Computed values

PET-OMat-S (machine-learned potential) gives TiCo2CuAlGa [Pmm2] (Pmm2 order with 0% unlike pairs) a relative energy taking the Pmm2 atomic ordering with 50% unlike-species pairs as zero of -2.278 meV atom⁻¹.